First-principles data

formula & symmetry & theory & diffusion Monte Carlo correction to the cohesive energy [eV atom⁻¹] \\
\hline
rosiaite-type CaSb₂O₆ & - & diffusion Monte Carlo on cohesion (with LDA's fixed nodes, against r2SCAN+rVV10) & -0.07 \\
BrF5 & Cmc21 & diffusion Monte Carlo on cohesion (with LDA's fixed nodes, against r2SCAN+rVV10) & -0.31 \\
Be3P2 & I41/acd & diffusion Monte Carlo on cohesion (with LDA's fixed nodes, against r2SCAN) & -0.32 \\
AlPNCl₅ & P1̄ & diffusion Monte Carlo on cohesion (with LDA's fixed nodes, against r2SCAN+rVV10) & -0.07 \\
1T-Sc2CCl2 & P-3m1 & diffusion Monte Carlo on cohesion (with LDA's fixed nodes, against r2SCAN+rVV10) & -0.35 \\
NaSbBr₆ & R3̄ & diffusion Monte Carlo on cohesion (with LDA's fixed nodes, against r2SCAN+rVV10) & -0.07 \\
NaBaI₃ & Cmcm & diffusion Monte Carlo on cohesion (with LDA's fixed nodes, against r2SCAN) & 0.11 \\
RbK₂Mg₂F₇ & I4/mmm & diffusion Monte Carlo on cohesion (with LDA's fixed nodes, against r2SCAN) & 0.01 \\
Li₂SiS₃ & Cmc2₁ & diffusion Monte Carlo on cohesion (with LDA's fixed nodes, against r2SCAN) & 0.02 \\
KIO4 & P2/c & diffusion Monte Carlo on cohesion (with LDA's fixed nodes, against r2SCAN) & -0.14 \\
Be₃AsP & I2₁2₁2₁ & diffusion Monte Carlo on cohesion (with LDA's fixed nodes, against r2SCAN) & -0.27 \\
cubic Rb₂TeBr₆ & - & diffusion Monte Carlo on cohesion (with LDA's fixed nodes, against r2SCAN+rVV10) & -0.14 \\
Sc₂S₃ & Immm & diffusion Monte Carlo on cohesion (with LDA's fixed nodes, against r2SCAN+rVV10) & -0.32 \\